With r2SCAN, we obtain for a neutral Al-on-Ir antisite defect in orthorhombic Al3Rh2Ir (space group #65) (24-atom cell) a mean density of states in a window of roughly ±0.4 eV centred on E_F of 0.296 states/eV per atom.
Calculations on Hf replacing Pa in cubic Pa3Sb4 (space group #220) (1 in 12) with PBEsol yield a mean density of states in a window of roughly ±0.4 eV centred on E_F of 2.032 states/eV per atom.
Calculations on a neutral Al vacancy defect (next to 6 Al and 6 Ni) in trigonal Al3Ni2Ti (space group #164) (24-atom cell) with PBEsol yield a mean density of states in a window of roughly ±0.4 eV centred on E_F of 0.765 states/eV per atom.
Calculations on rhombohedral Sn4C3Ge (space group #160) with PW91 yield a mean density of states in a window of roughly ±0.4 eV centred on E_F of 0.147 states/eV per atom.
Calculations on Zr replacing Nb in tetragonal NbSiAs (space group #129) (1 in 8) with r2SCAN yield a mean density of states in a window of roughly ±0.4 eV centred on E_F of 0.232 states/eV per atom.
Calculations on a neutral Si-on-Co antisite defect in tetragonal NiCo2Si6 (space group #139) (45-atom cell) with PBE yield a mean density of states in a window of roughly ±0.4 eV centred on E_F of 0.226 states/eV per atom.
Calculations on orthorhombic BiAu2Pb6Ag6Sb (space group #38) with PBE yield a mean density of states in a window of roughly ±0.4 eV centred on E_F of 0.369 states/eV per atom.
Calculations on Ca2InN (space group P21/m) with r2SCAN yield a mean density of states in a window of roughly ±0.4 eV centred on E_F of 0.241 states/eV per atom.
Calculations on tetragonal In2Au4Rb (space group #140) with PBEsol yield a mean density of states in a window of roughly ±0.4 eV centred on E_F of 0.362 states/eV per atom.
With LDA, we obtain for cubic GaAuLi2 (space group #216) a mean density of states in a window of roughly ±0.4 eV centred on E_F of 0.284 states/eV per atom.
Calculations on Li substituting for Mg (site 1 of 3) in Mg7Ti (space group P-6m2) (1 in 21) with BLYP yield a mean density of states in a window of roughly ±0.4 eV centred on E_F of 0.704 states/eV per atom, a degree of spin polarisation around E_F of 13.94 % and a maximum site-projected spin moment of 1.438 μB.
With PBEsol, we obtain for a neutral Br-on-I antisite defect in a sheet of La2C2IBr (24-atom cell) a mean density of states in a window of roughly ±0.4 eV centred on E_F of 0.273 states/eV per atom.